GdMnO$_{4}$ (space group P4/nmm, tetragonal); r2SCAN+U (remark: the magnetic order is undecided); total magnetic moment per atom 0.0 μB per atom
CsCu$_{2}$AuSe$_{2}$ (space group C2/m, monoclinic); DFT-PBE; ΔH$_{f}$ -0.5 eV atom⁻¹
ThIn6I10 (space group P-1); the learned potential PET-MAD, at its own relaxed structure and not DFT's; volume V after geometry optimisation with a machine-learned force field 45.78 Å³/atom; E$_{f}$ (MLIP energies, MLIP-relaxed geometries) -0.789 eV atom⁻¹; MLIP energy above competing phases (MLIP-relaxed structures) 35 meV atom⁻¹
rock-salt HgTe (space group Fm-3m); r2SCAN+rVV10; ΔH$_{f}$ -0.1 eV atom⁻¹; vs experiment: HgTe (cubic, F-43m): formation enthalpy = -32.2 kJ/mol, or -0.167 eV/atom (298 K)